Computed values

Formula & Symmetry & Case & Theory & Remark & Result \\
\hline
Mn$_{3}$Fe$_{4}$ & I4/mmm, #139 & - & r²SCAN & the magnetic order is undecided & maximum local magnetic moment 3.50 Bohr magnetons; saturation magnetisation μ_0M_s 0.50 T; Fermi-level spin polarization magnitude 3 %; E(lowest non-FM order) − E(FM) -91 meV per magnetic atom \\
BiScSe$_{3}$ & Pnma, #62 & - & HSE & - & computed E$_{gap}$ 1.69 eV \\
WRh$_{5}$ & Cmmm, #65 & - & r²SCAN & - & density 13.80 g/cc; formation energy ΔE$_{cp}$ relative to the most competing phases 0 meV atom⁻¹; E$_{coh}$ per atom 6.06 eV per atom; density of states at the Fermi energy 0.71 per eV per atom \\
SrPbTi$_{2}$O$_{6}$ & Amm2, #38 & neutral O monovacancy (VO), in the oxygen-rich limit & r2SCAN+U & - & formation energy 5.37 eV \\
La$_{2}$SbTe$_{3}$ & P4/nmm, #129 & (110) surface plane & r2SCAN+rVV10 & - & surface energy 0.64 J m-2 \\
SrGaGe & P63/mmc & (10-14) surface & r2SCAN+rVV10 & - & surface energy 0.72 J m-2 \\
MgPa$_{2}$O$_{6}$ & Immm, #71 & - & HSE & - & computed E$_{g}$^dir 4.41 eV; computed fundamental gap including spin–orbit effects 4.35 eV \\
SrCa$_{3}$La$_{2}$Sb$_{2}$O$_{12}$ & P1, #1 & - & HSE & - & enthalpy of formation -2.73 eV per atom \\
GdTe$_{2}$ (gadolinium ditelluride) & P4/nmm, #129 & (110) surface plane & r²SCAN & - & surface energy 0.43 J m-2 \\
HgGe$_{2}$O$_{5}$ & P$\bar{1}$, #2 & - & r²SCAN & - & atomic volume 11.7 Å³ per atom \\
Ga8Ta7VF48 & P1 & - & r²SCAN & - & enthalpy of formation -3.01 eV per atom \\
BaAl$_{2}$O(BO$_{3}$)$_{2}$ & R32, #155 & - & HSE & - & enthalpy of formation -2.96 eV per atom \\
CaLaFeTiO$_{6}$ & P2$_{1}$, #4 & neutral O monovacancy (VO), in the oxygen-rich limit & r²SCAN & - & formation energy 4.67 eV \\
Ta$_{2}$Nb$_{2}$C$_{3}$ & C2/m, #12 & (201) surface plane & r²SCAN & - & E$_{vac}$ − E$_{F}$ 3.48 eV \\
GdV$_{2}$O$_{4}$ & Fddd, #70 & (001) surface plane & r2SCAN+U+rVV10 & may be polar & surface energy 1.79 J m-2 \\
RhCd$_{12}$As$_{23}$ & P1, #1 & (100) surface plane & r2SCAN+rVV10 & may be polar & surface energy 0.70 J m-2 \\
NdNiP$_{2}$ & I$\bar{4}$m2, #119 & - & r²SCAN & 4f moments left out & total magnetic moment per atom 0.00 Bohr magnetons per atom \\
TiTeSe & P3m1, #156 & - & r2SCAN+D4 & - & B$_{0}$ 30 GPa \\
In$_{2}$Ti$_{2}$O$_{7}$ & C2/m, #12 & - & G0W0 from r2SCAN & - & computed fundamental band gap from G₀W₀ 5.28 eV \\
LaY$_{7}$O$_{12}$ & C2/c, #15 & (011) surface plane & band alignment in G0W0 (on r2SCAN's bands) & - & ionisation potential of the most stable crystal face from one-shot GW 7.23 eV; EA (G0W0, most stable surface) 1.17 eV \\
ScPd$_{4}$Cd$_{3}$ & I4/mmm, #139 & - & r²SCAN & - & density 9.88 g/cc; formation energy ΔE$_{cp}$ relative to the most competing phases -7 meV atom⁻¹; E$_{coh}$ per atom 3.57 eV per atom; density of states at the Fermi energy 0.28 per eV per atom \\
GeAs2Se4 & R-3m & - & rev-vdW-DF2 & - & enthalpy of formation -0.15 eV per atom \\
double perovskite La$_{2}$NiIrO$_{6}$ & - & element: Ir & PBEsol+U+V & - & mean Hubbard parameter U from linear-response calculations 4.81 eV; linear-response inter-site V averaged over the ligands 0.79 eV; d character of the VBM (PBEsol+U+V) 33 % \\
Zr3SiC2 & P63/mmc & - & r²SCAN & - & modulus of rigidity (G) 121 GPa; elastic modulus (E) 296 GPa \\